Simulation summary

1. hexagonal Ba2RhCu (No. 194): linear response in r²SCAN electron-phonon coupling strength 0.09
2. orthorhombic Sc2TiN3 (No. 71), spin-orbit: if heavy: linear response in r²SCAN electron-phonon coupling strength 0.40